Simulation summary

Compound	Symmetry	System	Functional	Calculated band gap [eV]
GaAl2Sb3	I-4m2	at 1.5 GPa	GGA-PBEsol	0.75
MgZn2S3	P3m1	-	r2SCAN+rVV10	2.83
Ge7C	Amm2	-0.8% biaxial strain in the (001) plane	HSE06	0.00
HfSiC2	P6_3mc	-	GGA-PBEsol	1.01